{"compound": "diamond cubic Si", "space_group": "Fd-3m", "system": "(110) surface, 13.6 Å film, hydrogen-capped", "method": "DFT-PBE", "surface energy referenced to the bulk and molecular H₂ [J/m²]": 0.142}
{"compound": "Pt₃ZrSi₄", "space_group": "Pm, No. 6", "system": "neutral V_Zr center, 32-atom host supercell, chemical potentials taken from the elemental phases", "method": "DFT-r2SCAN", "energy of formation [eV]": 1.89}
{"compound": "CaY₂Se₄", "space_group": "Fd-3m, No. 227", "method": "PET-MAD-S 1.6 (machine-learned potential)", "average volume per atom [Å³/atom]": 30.8}
{"compound": "Ca2WMoO8", "space_group": "C2", "system": "Zn substituting for Ca (site 1 of 2), 1 in 4", "method": "DFT-PBE", "substitution energy [eV]": 5.43}
{"compound": "(0001) hexagonal Na₃Sb surface", "system": "slab thickness = 4.8 Å", "method": "DFT-PBE", "surface energy γ [J/m²]": 0.27}
{"compound": "(100) FeB-type HfSi surface", "system": "slab thickness = 13.6 Å", "method": "DFT-PBEsol", "remark": "doubtful: the k-mesh, or the interpolation on it, may be too coarse", "N(E) within ~0.2 eV of EF [states/eV per atom]": 0.472}
{"compound": "ZnMg₂O₃", "space_group": "P-3m1, No. 164", "system": "Cl_O center (next to 3 Mg and 3 Zn), site fraction 1/12", "method": "DFT-PBE", "lattice parameter along the a axis [Å]": 3.096, "lattice constant c [Å]": 7.671, "mean dopant–neighbour distance over the 6 closest atoms [Å]": 2.414, "relative change in volume per atom [%]": 8.320}
{"compound": "Ge₅Si₃", "space_group": "P3m1, No. 156", "system": "neutral Ge_Si center (site 2 of 3), 32-atom supercell, Si-rich conditions", "method": "MACE-MPA-0 (machine-learned potential)", "energy of formation [eV]": -0.11}